According to rev-vdW-DF2, bilayer PtSe2 in antiparallel alignment as it slides from the AbC AcB to the AbC BaC configuration (P = 2 GPa along the layer normal, ABC notation starting at the bottom, uppercase for anion sites) (remark: not checked against measurements; sensitive to the choice of valence shells) has a line energy of a shear domain wall in the Frenkel-Kontorova model of 1.177 eV/nm, a formation energy of a tensile domain wall within the FK model of 1.958 eV/nm and a tensile domain wall width (Frenkel-Kontorova model) of 3.48 nm.

At the r²SCAN-D4//ωB97X-D3(BJ) level, neutral loss of AsH3 on electron ionization of gaseous TiCl4(AsH3) (products: TiCl4⁺ + AsH3 + 2 e⁻) (remark: not checked against measurements) shows a thermochemical onset at 0 K of 11.13 eV.

According to HSE06-D3(BJ) on r²SCAN+rVV10 geometries, one Se atom on free-standing graphene with a single C vacancy (remark: r2SCAN+rVV10 missed the one such barrier measured; partly strain, at r2SCAN+rVV10's lattice constant) has an energy at the translocation transition state referenced to the gas-phase atom of -2.02 eV.

At the HSE06 on r²SCAN geometries level, the extrinsic SF on (111) in beryllium telluride (F-43m, No. 216) (image separation of 52 Å) shows a calculated bandgap of the fault-free crystal of 2.690 eV.

At the DFT (r2SCAN) level, an O atom (neighbours Ga at 1.88 Å (which has 4 O), Zn at 1.95 Å (3 O), Zn at 2.10 Å (5 O), In at 2.14 Å (5 O); 2.62 Å from the defect) at an O vacancy (charge +1; the missing O was bonded to 1 In, 1 Ga and 2 Zn; nearest metals Zn at 1.8 Å, Zn at 1.8 Å, In at 2.6 Å, Ga at 2.9 Å and Zn at 3.5 Å) in amorphous indium gallium zinc oxide with an atomic ratio of In:Ga:Zn = 5:1:6 (remark: not checked against measurements; a learned potential made the glass; it may ionize in a larger cell; this form is never the stable one in HSE06) shows a ¹⁷O isotropic hyperfine coupling constant of -54.2 MHz, a smallest-magnitude principal value of the ¹⁷O hyperfine tensor of -46.5 MHz, a ¹⁷O hyperfine tensor eigenvalue of second-largest magnitude of -46.8 MHz and a principal ¹⁷O hyperfine coupling constant of largest magnitude of -69.2 MHz.

At the PBEsol on r²SCAN+rVV10 geometries level, perovskite CaTiO3 with 1 Al substituting for Ti and 1 H interstitial per 8 formula units (lowest-energy config. found, stress = 0, SG P1, pseudocubic a ≤ b ≤ c) (remark: not checked against measurements) shows a mean Born effective charge Z*aa of Al of 3.95 e, an average Born dynamical charge of Al along b of 3.98 e, a mean cc component of the Born effective charge tensor of Al of 3.49 e, a mean Born effective charge Z*aa of O of -2.92 e, an average Born dynamical charge of O along b of -2.92 e and a mean cc component of the Born effective charge tensor of O of -2.89 e.

At the DFT-PBEsol level, wurtzite GaN alloyed with Sc at 16.7% of the cation sites ((0001) film, biaxial strain ε = 0%, one quasi-random cation arrangement in a Ga40Sc8N48 cell) (remark: not checked against measurements) shows a cell parameter a of 3.238 Å and a lattice constant c of 5.203 Å.

According to r²SCAN+rVV10, the reaction Si-O + HCl → Si-Cl + H-O of one molecule with one Si-O bond in amorphous organosilica (SiCOH) with a quarter of its siloxane linkages replaced by Si-CH2-Si (represented by Si32C16O48H32) (representative scissile bond of 1.62 Å, attacked Si center 4-fold coordinated by O, departing O 2-fold by Si with a bond angle of 144°) (remark: this method missed its lab check on reaction energies; the glass is a bond-switching model; the attacked bond doesn't fully break) has an E(product) − E(empty glass) − E(free molecule) of 0.78 eV.